| Compound | Space group | Case | Theory | Result |
|---|---|---|---|---|
| RuPtCo4Si6 | I-42m | - | DFT (PBEsol) | density of states within about 0.4 eV of the Fermi level 0.658 states/eV per atom |
| Hf5TiN6 | #10 | - | DFT (PBEsol) | density of states within about 0.4 eV of the Fermi level 0.314 states/eV per atom |
| ReMo3Se8 | #44 | - | LAK | density of states within about 0.4 eV of the Fermi level 0.226 states/eV per atom |
| Ta2NbC3 | #187 | -1% uniaxial strain along [0001] | optB88-vdW | density of states within about 0.4 eV of the Fermi level 0.435 states/eV per atom |
| rock-salt HgTe | Fm-3m | - | WC | density of states within about 0.4 eV of the Fermi level 0.498 states/eV per atom |
| Au4Al5Ga3 | #111 | - | r2SCAN+SOC | density of states within about 0.4 eV of the Fermi level 0.329 states/eV per atom |
| Fe7Pt4Ni3 | #6 | - | TPSS | density of states within about 0.4 eV of the Fermi level 0.690 states/eV per atom; spin polarisation near the Fermi level -36.89 %; largest spin moment on one atom 2.809 μB |
| GaB5P3As3 | #156 | +1.5% uniaxial strain along [0001] | WC | density of states within about 0.4 eV of the Fermi level 0.193 states/eV per atom |